Q: What does MACE-MPA-0 (machine-learned potential) give for Al$_2$Ir$_2$FeMnTa$_2$ [P-4m2, #115]?
A: The elastic tensor component C$_{44}$ is 127.6 GPa, the VRH Poisson's ratio is 0.331, the polycrystalline longitudinal elastic wave velocity v$_l$ is 5.167 km/s, the transverse wave speed c$_T$ in a polycrystalline solid is 2.598 km/s and the elastic Debye temperature θ$_D$ is 358.6 K.

Q: What does vdW-DF-C09 give for GaYO$_3$ [Pm-3m, #221]?
A: The elastic tensor component C$_{44}$ is 101.7 GPa, the VRH Poisson's ratio is 0.262, the polycrystalline longitudinal elastic wave velocity v$_l$ is 7.410 km/s, the transverse wave speed c$_T$ in a polycrystalline solid is 4.208 km/s and the elastic Debye temperature θ$_D$ is 625.0 K.

Q: What does PET-OMat-S (machine-learned potential) give for Mn4AgAl5 [P4/mmm]?
A: The elastic tensor component C$_{44}$ is 73.68 GPa, the VRH Poisson's ratio is 0.290, the polycrystalline longitudinal elastic wave velocity v$_l$ is 6.147 km/s, the transverse wave speed c$_T$ in a polycrystalline solid is 3.342 km/s and the elastic Debye temperature θ$_D$ is 461.5 K.

Q: What does PET-OMat-S (machine-learned potential) give for SnGa$_2$Rh$_2$ [P-3m1, #164]?
A: The elastic tensor component C$_{44}$ is 12.77 GPa, the VRH Poisson's ratio is 0.395, the polycrystalline longitudinal elastic wave velocity v$_l$ is 4.202 km/s, the transverse wave speed c$_T$ in a polycrystalline solid is 1.753 km/s and the elastic Debye temperature θ$_D$ is 226.9 K.

Q: What does r2SCAN meta-GGA give for Ru3Ga [Pm-3m] (on the lattice of Fe3Ga)?
A: The elastic tensor component C$_{44}$ is 151.8 GPa, the VRH Poisson's ratio is 0.402, the polycrystalline longitudinal elastic wave velocity v$_l$ is 6.853 km/s, the transverse wave speed c$_T$ in a polycrystalline solid is 2.775 km/s and the elastic Debye temperature θ$_D$ is 408.0 K.

Task: estimate the PET-OMAD-S (machine-learned potential) result for In$_4$Ga$_2$P$_5$As [P3m1, #156].
Answer: elastic tensor component C$_{44}$ 28.71 GPa, VRH Poisson's ratio 0.290, Vickers hardness predicted by an empirical model 4.897 GPa, polycrystalline longitudinal elastic wave velocity v$_l$ 4.799 km/s, transverse wave speed c$_T$ in a polycrystalline solid 2.610 km/s and elastic Debye temperature θ$_D$ 300.2 K

Q: What does PET-OMat-S (machine-learned potential) give for ZnNa$_2$GeTe$_4$ [I-4, #82]?
A: The elastic tensor component C$_{44}$ is 11.32 GPa, the VRH Poisson's ratio is 0.344, the polycrystalline longitudinal elastic wave velocity v$_l$ is 2.673 km/s, the transverse wave speed c$_T$ in a polycrystalline solid is 1.303 km/s and the elastic Debye temperature θ$_D$ is 133.2 K.

Q: What does SevenNet-l3i5 (machine-learned potential) give for Al$_4$InFe$_5$ [P4/mmm, #123]?
A: The elastic tensor component C$_{44}$ is 105.1 GPa, the VRH Poisson's ratio is 0.308, the polycrystalline longitudinal elastic wave velocity v$_l$ is 6.652 km/s, the transverse wave speed c$_T$ in a polycrystalline solid is 3.503 km/s and the elastic Debye temperature θ$_D$ is 500.2 K.

Q: What does PET-OMat-S (machine-learned potential) give for NiMn$_4$C$_2$As [P-6m2, #187]?
A: The elastic tensor component C$_{44}$ is 9.71 GPa, the VRH Poisson's ratio is 0.407, the polycrystalline longitudinal elastic wave velocity v$_l$ is 5.240 km/s, the transverse wave speed c$_T$ in a polycrystalline solid is 2.075 km/s and the elastic Debye temperature θ$_D$ is 315.3 K.

Q: What does SevenNet-0 (machine-learned potential) give for Ir4Au5Ni [P4/mmm]?
A: The elastic tensor component C$_{44}$ is 35.81 GPa, the VRH Poisson's ratio is 0.421, the polycrystalline longitudinal elastic wave velocity v$_l$ is 3.556 km/s, the transverse wave speed c$_T$ in a polycrystalline solid is 1.312 km/s and the elastic Debye temperature θ$_D$ is 177.2 K.

When GeO2 (amorphous) is measured, the Poisson's ratio is 0.209 (298 K) and the Debye temperature is 309 K (low-temperature limit). When GeO2 (rutile, P42/mnm) is measured, the longitudinal speed of sound is 8.56 km/s (298 K) and the transverse speed of sound is 4.85 km/s (polycrystal).
Task: estimate the PET-OMat-S (machine-learned potential) result for alpha-cristobalite germanium oxide [P4$_1$2$_1$2, #92].
Answer: elastic tensor component C$_{44}$ 42.73 GPa, VRH Poisson's ratio 0.055, polycrystalline longitudinal elastic wave velocity v$_l$ 3.706 km/s, transverse wave speed c$_T$ in a polycrystalline solid 2.544 km/s and elastic Debye temperature θ$_D$ 329.1 K

Task: estimate the HISS result for silver(I) phosphide (Ag$_3$P) [Pm-3m, #221].
Answer: elastic tensor component C$_{44}$ 0.94 GPa and VRH Poisson's ratio 0.381

Task: estimate the r2SCAN meta-GGA result for Mn$_2$STe [I-42d, #122] (remark: not the ground state).
Answer: elastic tensor component C$_{44}$ 21.85 GPa, highest spin magnetic moment among all atomic sites 4.485 Bohr magnetons, VRH Poisson's ratio 0.372, polycrystalline longitudinal elastic wave velocity v$_l$ 4.193 km/s, transverse wave speed c$_T$ in a polycrystalline solid 1.896 km/s and elastic Debye temperature θ$_D$ 212.2 K

Task: estimate the SevenNet-0 (machine-learned potential) result for MoW$_6$Ta [P4/mmm, #123].
Answer: elastic tensor component C$_{44}$ 4.80 GPa, VRH Poisson's ratio 0.471, polycrystalline longitudinal elastic wave velocity v$_l$ 4.267 km/s, transverse wave speed c$_T$ in a polycrystalline solid 1.000 km/s and elastic Debye temperature θ$_D$ 133.9 K

Task: estimate the DFT (PBEsol) result for BiNaKFr [P-3m1, #164].
Answer: elastic tensor component C$_{44}$ 7.23 GPa, VRH Poisson's ratio 0.237, polycrystalline longitudinal elastic wave velocity v$_l$ 2.030 km/s, transverse wave speed c$_T$ in a polycrystalline solid 1.192 km/s and elastic Debye temperature θ$_D$ 111.5 K

Task: estimate the PET-OMat-S (machine-learned potential) result for Nb4MoSi3C8 [P3m1].
Answer: elastic tensor component C$_{44}$ 27.17 GPa, VRH Poisson's ratio 0.363, polycrystalline longitudinal elastic wave velocity v$_l$ 7.051 km/s, transverse wave speed c$_T$ in a polycrystalline solid 3.272 km/s and elastic Debye temperature θ$_D$ 469.5 K